## Na₂MgH₄Se₂O₁₀ in P-1
LDA results
computed largest gap near E_F: 3.695 eV
computed energy gap between occupied and unoccupied states: 3.695 eV